Simulation summary

Calculations on tetragonal Sr2TiNbO6 (P4/mmm) (+1.5% uniaxial strain along [100], other dimensions held) with PET-MAD-S 1.6 (machine-learned potential) yield an elastic strain energy of 2.956 meV per atom and a uniaxial stress (+ tensile, − compressive) of 4.893 GPa. With PBEsol, we obtain for Mg3ZnO4 (Pm-3m) an average volume per atom of 9 Å3/atom. With r2SCAN, we obtain for tetragonal BaPbHf2O6 (P4/mmm) a ΔH_f of -3.2 eV/atom. Calculations on a 2D form of WMoTe4 (+2% biaxial strain in its plane) with PBE yield an ionization potential of 4.8 eV.